crystal; space group; theory; result
RbSeF5; #62; r2SCAN; formation energy from the elements -2.25 eV per atom
Sn2Ga; #12; r2SCAN; volume per atom 24.8 Å^3/atom
Ti4GaSi; P4/mcc; r2SCAN; "EFG tensor eigenvalue V_zz for Ti 2.03 ×10²¹ V/m²; quadrupole asymmetry parameter for titanium 0.53; magnitude of C_Q(Ti) 12.1 MHz; highest ν_NQR(Ti) 2.52 MHz; EFG tensor eigenvalue V_zz for Ga 5.53 ×10²¹ V/m²; quadrupole asymmetry parameter for gallium 0.00"
Ni2DySi2; #139; r2SCAN; "elastic constant C11 255 GPa; elastic constant C12 76.0 GPa; elastic constant C13 108 GPa; elastic constant C33 242 GPa; elastic constant C44 91.9 GPa; elastic constant C66 61.0 GPa"
SrFe2P2O8; #14; r²SCAN+U; bulk modulus K 83 GPa
MgHfFe4; F-43m; r2SCAN; "μ_0M_s 1.11 T; Fermi-level spin polarization -68 %"
Sr2CuAuAl4; Amm2; r2SCAN; "plasma frequency 4.34 eV; √⟨v_F²⟩ 6.41 ×10⁵ m/s; ρ_0 × λ 18.0 ×10⁻¹⁶ Ω m²; lowest plasma frequency ω_p 3.77 eV; ħω_p (max) 4.62 eV; ρλ along the most favorable axis 16.9 ×10⁻¹⁶ Ω m²"
Ta4Mn11O21; #165; r²SCAN+U shifted to the HSE06 gap; "long-wavelength refractive index 2.08; ion-clamped dielectric constant 4.32; index of refraction at 589 nm 2.14; optical anisotropy Δn in the long-wavelength limit 0.027; double refraction for 589 nm light 0.030; Abbe number 25"
CaSr3I2Br6; #12; r²SCAN+rVV10; "EFG tensor eigenvalue V_zz for Ca -0.99 ×10²¹ V/m²; quadrupole asymmetry parameter for calcium 0.90; magnitude of C_Q(Ca) 0.981 MHz; highest ν_NQR(Ca) 0.192 MHz; EFG tensor eigenvalue V_zz for I 11.8 ×10²¹ V/m²; quadrupole asymmetry parameter for iodine 0.92"
Pt2GaSn; Pnma; r2SCAN; "R(450 nm) 50 %; R(550 nm) 53 %; R(633 nm) 57 %; R(650 nm) 56 %"
Ca2LaNbO6; Pc; r²SCAN shifted to the HSE06 gap; "principal refractive index at 589 nm (axis inclined 16° to c) 2.04; n_b(589 nm) 2.08; index of refraction at 589 nm along a principal axis tilted 18° from a 2.08"
CrO2F2; #14; GW (G₀W₀@r²SCAN); calculated VBM–CBM gap 5.51 eV